Relaxed structures from a DFT study of interstitial H near the interface of Al2SiO5 on GaN(0001)

They can include metastable forms and reference structures, such as a clean host or a free molecule. Learned potentials proposed many of the starting structures, and made any amorphous part.

A periodic cell (Al60Ga150H9N150O152Si30, net moment 1 μB), relaxed in HSE06:
551
Lattice="11.037 11.47 0 -11.92 11.47 0 0.5053 -0.5656 23.5528" pbc="T T T"
N -4.248 8.597 0.048
N -10.487 10.131 0.049
N 0.99 10.131 0.049
N -8.332 12.387 0.033
N 3.139 12.39 0.042
N 0.466 1.657 0.061
N 2.696 3.954 0.085
N -3.415 5.543 0.072
N -1.202 7.839 0.066
N 7.232 8.598 0.058
N -2.099 10.87 0.079
N 9.376 10.865 0.084
N 0.024 13.129 0.072
N 2.25 15.428 0.098
N -3.848 17.017 0.086
N -1.64 19.312 0.075
Ga 3.637 7.531 0.529
Ga -3.462 12.191 0.501
Ga 8.013 12.189 0.501
Ga -6.536 12.959 0.496
Ga 4.936 12.958 0.502
Ga 7.124 15.193 0.546
Ga 3.191 19.001 0.539
Ga -0.797 2.995 0.643
Ga 1.414 5.283 0.616
Ga -1.613 5.991 0.596
Ga -4.79 6.818 0.626
Ga -5.633 9.829 0.564
Ga 5.843 9.827 0.569
Ga -8.663 10.551 0.596
Ga 2.812 10.551 0.601
Ga -4.35 15.198 0.552
Ga -7.413 15.979 0.579
Ga 4.062 15.98 0.585
Ga 0.974 16.764 0.636
Ga -2.049 17.471 0.62
Ga -5.229 18.288 0.631
Ga 0.581 8.325 0.655
Ga -2.549 9.082 0.714
Ga -11.815 11.374 0.719
Ga -0.334 11.375 0.726
Ga -9.678 13.653 0.687
Ga 1.798 13.659 0.701
Ga -1.237 14.469 0.655
Ga 0.142 19.797 0.663
Ga -2.989 20.546 0.73
N -1.664 6.015 2.548
N 3.624 7.557 2.52
N -5.634 9.877 2.529
N 5.839 9.874 2.535
N 8.022 12.15 2.482
N -3.447 12.153 2.485
N -6.522 12.908 2.478
N 4.947 12.907 2.484
N -4.322 15.203 2.519
N 7.148 15.197 2.512
N -7.41 15.96 2.549
N 3.171 19.026 2.535
N -0.795 2.966 2.588
N 1.422 5.269 2.561
N -4.761 6.804 2.58
N 0.556 8.318 2.589
N -2.542 9.102 2.626
N -8.723 10.61 2.557
N 2.749 10.61 2.564
N -0.345 11.371 2.644
N -9.629 13.648 2.61
N 1.847 13.658 2.624
N -1.231 14.444 2.601
N 4.064 15.963 2.555
N 0.983 16.761 2.587
N -2.096 17.504 2.576
N -5.199 18.273 2.587
N 0.117 19.798 2.594
N -2.979 20.564 2.645
N -0.792 22.84 2.635
Ga 0.526 1.692 3.245
Ga 2.751 3.981 3.184
Ga -0.341 4.754 3.201
Ga -3.444 5.512 3.173
Ga -6.537 6.283 3.171
Ga 4.945 6.28 3.169
Ga 1.896 7.032 3.189
Ga -1.232 7.795 3.187
Ga -4.327 8.588 3.201
Ga 7.149 8.588 3.208
Ga -7.4 9.334 3.176
Ga 4.072 9.333 3.183
Ga -10.477 10.11 3.236
Ga 0.999 10.103 3.243
Ga -2.127 10.891 3.232
Ga 9.345 10.892 3.225
Ga 6.266 11.65 3.173
Ga -5.203 11.651 3.171
Ga -8.274 12.385 3.193
Ga 3.195 12.387 3.206
Ga -3.01 13.932 3.179
Ga 8.463 13.929 3.171
Ga -6.087 14.691 3.161
Ga 5.384 14.69 3.162
Ga 2.306 15.463 3.2
Ga -0.778 16.233 3.218
Ga -3.876 16.989 3.184
Ga 1.441 18.528 3.235
Ga -1.649 19.282 3.234
Ga 0.085 13.164 3.261
N -2.562 2.453 5.127
N 2.751 3.962 5.14
N -0.339 4.743 5.148
N -3.448 5.506 5.128
N -6.535 6.286 5.131
N 4.947 6.281 5.129
N 1.897 7.007 5.115
N -1.259 7.793 5.116
N -7.404 9.345 5.14
N -5.192 11.647 5.133
N 6.269 11.645 5.135
N -2.994 13.927 5.136
N -6.082 14.692 5.12
N 5.381 14.692 5.12
N -3.872 16.989 5.142
N 0.538 1.685 5.19
N -4.324 8.588 5.155
N 7.148 8.591 5.161
N 4.056 9.347 5.152
N -10.49 10.117 5.183
N 0.976 10.079 5.205
N -2.103 10.883 5.181
N 9.36 10.886 5.17
N -8.281 12.388 5.151
N 3.177 12.392 5.165
N 0.098 13.156 5.208
N 2.299 15.458 5.159
N -0.777 16.228 5.163
N 1.426 18.531 5.18
N -1.655 19.298 5.179
Ga 0.532 8.245 5.675
Ga 0.092 -0.098 5.826
Ga 2.315 2.189 5.803
Ga -0.796 2.962 5.779
Ga -3.891 3.723 5.761
Ga 4.511 4.499 5.763
Ga 1.436 5.236 5.775
Ga -1.679 6.009 5.759
Ga -4.773 6.793 5.761
Ga 6.706 6.794 5.763
Ga -7.835 7.565 5.794
Ga 3.637 7.556 5.783
Ga -2.552 9.089 5.782
Ga 8.918 9.097 5.792
Ga -5.648 9.863 5.785
Ga 5.816 9.861 5.795
Ga -8.721 10.61 5.816
Ga 2.738 10.612 5.844
Ga -3.429 12.152 5.802
Ga 8.034 12.152 5.792
Ga -6.523 12.918 5.776
Ga 4.943 12.919 5.778
Ga 1.868 13.681 5.822
Ga -1.233 14.447 5.789
Ga -4.321 15.201 5.765
Ga 4.067 15.978 5.773
Ga 0.989 16.742 5.797
Ga -2.104 17.506 5.775
Ga 0.112 19.81 5.825
Ga -0.335 11.369 5.857
N 0.461 7.895 7.549
N -0.79 2.95 7.729
N -3.89 3.716 7.714
N 4.504 4.503 7.718
N 1.448 5.174 7.722
N -1.699 5.966 7.701
N -4.776 6.799 7.715
N 6.698 6.797 7.713
N -7.835 7.566 7.74
N 3.63 7.563 7.735
N -2.534 9.093 7.741
N 8.919 9.098 7.745
N -5.649 9.87 7.74
N 8.047 12.15 7.741
N -6.533 12.927 7.724
N 4.957 12.952 7.725
N -1.239 14.488 7.738
N -4.32 15.203 7.719
N 4.062 15.991 7.728
N 0.991 16.758 7.745
N -2.098 17.524 7.718
N 0.083 -0.105 7.79
N 2.311 2.165 7.772
N 5.805 9.867 7.75
N -8.728 10.604 7.78
N 2.776 10.683 7.81
N -0.351 11.454 7.824
N -3.412 12.154 7.753
N 1.866 13.701 7.796
N 0.121 19.831 7.777
H 0.701 8.82 7.954
Ga -0.334 4.731 8.338
Ga -3.457 5.506 8.306
Ga -1.278 7.739 8.341
Ga -5.196 11.666 8.344
Ga 6.268 11.665 8.344
Ga -3.873 17.007 8.303
Ga 0.523 1.684 8.385
Ga -2.551 2.465 8.37
Ga 2.767 3.952 8.385
Ga -6.535 6.29 8.399
Ga 4.942 6.278 8.388
Ga 1.915 6.932 8.367
Ga -4.321 8.583 8.353
Ga 7.143 8.582 8.353
Ga -7.405 9.326 8.424
Ga 4.039 9.336 8.445
Ga -2.105 10.869 8.444
Ga 9.343 10.867 8.421
Ga -8.271 12.374 8.406
Ga 3.234 12.451 8.427
Ga 0.069 13.243 8.41
Ga -2.985 13.948 8.377
Ga -6.095 14.715 8.357
Ga 5.381 14.729 8.366
Ga 2.312 15.5 8.401
Ga -0.775 16.26 8.359
Ga 1.446 18.539 8.387
Ga -1.654 19.306 8.359
Ga -10.489 10.137 8.466
Ga 1.059 10.432 8.711
N -3.401 5.556 10.233
N -3.85 17.025 10.229
N -2.531 2.496 10.332
N -0.312 4.756 10.292
N 4.933 6.263 10.347
N 1.889 7.061 10.293
N -1.156 7.825 10.272
N -4.326 8.578 10.293
N 7.137 8.572 10.291
N -5.208 11.704 10.268
N 6.265 11.71 10.268
N -2.971 13.974 10.34
N -6.107 14.741 10.306
N 5.379 14.756 10.314
N -0.756 16.251 10.31
N 1.453 18.539 10.319
N -1.618 19.299 10.296
N 0.503 1.695 10.351
N 2.74 4.002 10.354
N -6.535 6.272 10.359
N -7.404 9.305 10.377
N 4.058 9.318 10.403
N -2.158 10.876 10.427
N 9.306 10.867 10.401
N -8.279 12.387 10.376
N 3.21 12.42 10.404
N 0.057 13.204 10.377
N 2.299 15.497 10.371
N -10.5 10.18 10.479
N 1.006 10.294 10.692
Ga -1.637 6.049 10.842
Ga -2.098 17.53 10.848
Ga 2.287 2.203 10.882
Ga -3.873 3.805 10.857
Ga 1.427 5.304 10.947
Ga -4.753 6.789 10.886
Ga 6.712 6.784 10.879
Ga 0.602 8.378 10.903
Ga -5.63 9.889 10.893
Ga 5.847 9.891 10.891
Ga -6.517 12.943 10.935
Ga 4.976 12.963 10.948
Ga 1.846 13.7 10.909
Ga -4.326 15.274 10.851
Ga 0.136 19.805 10.938
Ga -0.778 3.009 10.967
Ga 4.494 4.51 11.036
Ga -2.556 9.027 10.993
Ga 8.901 9.029 10.996
Ga 11.042 11.412 11.041
Ga -3.486 12.198 10.966
Ga 7.995 12.191 10.963
Ga -1.227 14.511 10.989
Ga 4.06 15.994 11.049
Ga 0.987 16.792 10.964
Ga -7.841 7.532 11.107
Ga 3.631 7.527 11.095
Ga -8.664 10.596 11.109
Ga -0.459 11.473 11.133
Ga 2.864 10.64 11.208
H -2.448 8.638 12.473
H -2.91 20.14 12.483
O -5.477 10.339 12.607
O 6.072 10.353 12.593
O 2.231 2.094 12.742
O -3.899 3.84 12.705
O -1.678 5.678 12.686
O -4.621 6.421 12.674
O 0.961 8.177 12.729
O -4.355 15.317 12.7
O -2.134 17.17 12.693
O -5.076 17.889 12.665
O 0.509 19.677 12.746
O 1.183 5.451 12.846
O -3.595 12.576 12.833
O 7.91 12.57 12.833
O -6.472 13.304 12.794
O 5.019 13.305 12.813
O 1.791 13.581 12.773
O -0.393 0.384 12.897
O -0.373 3.163 12.875
O 4.153 4.168 12.909
O 3.557 7.073 12.869
O -8.191 10.459 12.88
O 3.402 10.486 12.95
O -0.815 14.667 12.895
O 3.726 15.646 12.921
O 0.736 16.949 12.865
O 3.12 18.554 12.883
O -0.863 11.911 12.952
Al 6.679 13.746 13.422
Al -4.822 13.755 13.415
Al 0.614 1.784 13.511
Al -0.338 4.836 13.48
Al -3.274 5.444 13.497
Al 0.168 13.295 13.548
Al -0.792 16.34 13.494
Al -3.729 16.914 13.501
Al -8.061 13.721 13.599
Al 3.428 13.723 13.618
Al 2.146 6.657 13.768
Al 1.724 18.126 13.796
Al -2.442 11.696 13.905
Al 9.065 11.667 13.884
O -3.334 10.116 13.996
O 8.154 10.103 14.027
Si -5.02 10.088 14.091
Si 6.466 10.086 14.092
Si 0.567 8.827 14.156
Si 0.115 20.296 14.18
Al -5.101 7.058 14.278
Al 6.351 7.053 14.265
Si 4.273 4.774 14.437
O -0.969 8.919 14.447
O -10.146 10.211 14.45
O 1.37 10.197 14.429
Si -8.613 10.81 14.376
Si 2.892 10.822 14.419
Si 3.853 16.249 14.449
O -1.419 20.335 14.487
O -3.328 7.059 14.605
O -5.516 8.659 14.626
O 5.943 8.658 14.604
O -8.466 12.378 14.645
O -3.799 18.512 14.61
O 3 12.397 14.689
O 5.555 5.612 14.825
Al -2.624 8.662 14.831
O 5.132 17.09 14.836
O -2.71 4.502 14.873
Al 8.839 8.635 14.851
O -3.133 15.964 14.863
O 2.949 5.521 15.092
O 1.154 7.542 15.055
O -4.813 13.896 15.086
O 6.694 13.877 15.095
O -7.831 14.733 15.129
O 3.674 14.738 15.14
O 2.524 16.989 15.102
O 0.733 19.02 15.071
O 0.786 1.729 15.183
O -5.435 11.195 15.156
O 6.038 11.184 15.162
O 0.336 13.219 15.218
O -0.276 5.258 15.255
O -0.721 16.75 15.272
O 9.289 12.235 15.462
O -2.22 12.261 15.48
O -7.92 10.296 15.833
O 3.569 10.306 15.872
Si -1.7 4.772 16.025
Si -2.148 16.25 16.034
Al 0.113 6.771 16.419
O 8.618 9.226 16.423
O -2.841 9.269 16.4
Al -0.323 18.246 16.428
Al 1.083 0.846 16.572
Al -6.299 11.105 16.642
Al 0.652 12.334 16.6
Si -5.24 13.92 16.583
Si 6.252 13.911 16.587
Al 5.191 11.098 16.661
Al -8.274 13.88 16.738
Al 3.222 13.871 16.742
O -6.604 12.998 16.836
O 4.889 12.992 16.842
O -1.365 3.389 16.855
O -10.691 10.602 16.887
O 0.8 10.614 16.88
O -1.809 14.868 16.866
O 1.767 3.526 16.965
Al 2.78 5.052 16.96
O -1.764 6.127 16.953
Al 9.059 12.822 17.014
Al -2.424 12.852 17.032
O 1.326 15.004 16.976
Al 2.344 16.519 16.97
O -2.227 17.601 16.96
O -5.319 15.367 17.232
O 6.171 15.358 17.238
O -9.214 12.468 17.301
O 2.271 12.479 17.337
O 1.472 6.201 17.411
O -0.296 8.181 17.365
Al -8.809 10.652 17.384
Al 2.675 10.665 17.418
O 1.035 17.67 17.416
O -0.741 19.642 17.39
O -4.142 13.094 17.538
O 7.349 13.08 17.541
Al 0.234 3.253 17.697
O 4.006 3.892 17.742
O 3.896 6.617 17.7
O -4.758 6.774 17.75
Al -0.206 14.735 17.706
O 3.573 15.355 17.745
O 3.458 18.078 17.701
O 6.713 6.781 17.757
Si -3.319 9.713 17.819
Si 8.155 9.699 17.835
O -4.931 10.139 17.762
O 6.545 10.136 17.771
O -0.168 1.398 17.875
O -0.608 12.879 17.891
Si 0.411 9.446 17.955
Si -0.029 20.908 17.97
Al -3.034 6.736 18.224
O -9.437 9.065 18.19
O 2.037 9.07 18.194
O -7.252 10.808 18.203
O 4.233 10.82 18.23
O -2.546 11.202 18.236
O 8.94 11.187 18.227
Al -3.484 18.207 18.236
Si -6.151 6.893 18.53
Si 5.32 6.898 18.536
Al 2.419 7.336 18.45
Al 1.983 18.803 18.454
Al 5.118 15.547 18.604
Al -6.365 15.553 18.602
O -3.014 8.449 18.794
O 8.453 8.446 18.826
O -0.155 4.094 19.166
Al -6.028 10.058 19.211
Al 5.454 10.059 19.226
O -0.223 10.21 19.191
Al 10.319 11.625 19.249
O -0.598 15.576 19.174
O -0.66 21.676 19.205
O -2.632 5.311 19.265
O -6.505 8.303 19.269
O 4.969 8.306 19.283
Al -1.162 11.63 19.254
O -3.081 16.782 19.276
Al -4.38 13.201 19.398
Al 7.099 13.197 19.402
O -2.313 2.542 19.458
O -2.751 14.014 19.452
O 5.371 5.583 19.559
O -5.723 14.288 19.645
O 5.752 14.278 19.648
O 4.937 17.051 19.556
Si -1.71 4.086 19.66
Si -2.154 15.559 19.666
O -4.824 11.55 19.979
O 6.667 11.544 19.984
O 2.071 6.959 20.051
O 1.626 18.428 20.054
O -0.79 0.903 20.9
O -1.234 12.372 20.907
O -6.131 10.015 21.075
O 5.353 10.018 21.085
O 1.422 2.562 21.311
O -1.353 3.814 21.288
O 2.324 4.722 21.313
O -2.089 7.301 21.306
O -3.448 9.836 21.347
O -10.177 11.091 21.314
O 1.295 11.093 21.317
O -4.253 13.453 21.344
O 7.222 13.452 21.348
O 0.975 14.035 21.325
O -1.795 15.282 21.294
O 1.88 16.193 21.321
O -2.53 18.768 21.319
O -5.132 7.487 21.354
O 6.349 7.49 21.358
O -8.556 9.036 21.375
O 2.923 9.041 21.374
O 8.036 9.839 21.362
O -7.309 14.087 21.418
O 4.162 14.088 21.422
Al -2.041 2.143 21.534
Al -5.823 5.869 21.515
Al 5.66 5.871 21.516
O 0.295 6.027 21.477
Si 2.409 6.352 21.497
O 4.044 6.678 21.512
Al -6.875 8.432 21.539
Al 4.604 8.434 21.537
O 0.23 8.645 21.462
Si -4.727 10.788 21.48
Si 6.756 10.789 21.49
Al -2.482 13.612 21.541
Si -5.68 14.405 21.516
Si 5.793 14.401 21.52
O -5.23 15.948 21.506
O 6.242 15.944 21.506
O -0.145 17.498 21.488
Si 1.964 17.823 21.502
O 3.6 18.146 21.51
O -0.212 20.114 21.466
Al 0.464 4.227 21.572
Al 0.02 15.7 21.587
Al -3.555 8.124 21.706
Al 7.926 8.125 21.713
Al 0.833 0.987 21.76
Al 3.051 3.202 21.795
Si -9.962 9.586 21.829
Si 1.516 9.588 21.828
Al 0.388 12.459 21.77
Al 2.604 14.674 21.806
Si -0.605 7.313 21.864
Si -1.046 18.783 21.874
H -2.961 4.986 22.608
H -1.586 10.232 22.614
H 9.883 10.219 22.621
H -7.877 11.819 22.568
H 3.589 11.827 22.577
H -3.383 16.465 22.62
N -4.742 11.121 23.252
N 6.733 11.122 23.26
N -2.016 1.925 23.43
N 2.311 6.516 23.372
N -2.455 13.398 23.436
N -5.605 14.155 23.419
N 5.867 14.153 23.421
N 1.87 17.989 23.378
N 0.209 4.16 23.507
N -6.011 5.71 23.536
N 5.472 5.71 23.534
N -6.851 8.735 23.501
N 4.625 8.738 23.5
N -0.232 15.637 23.526
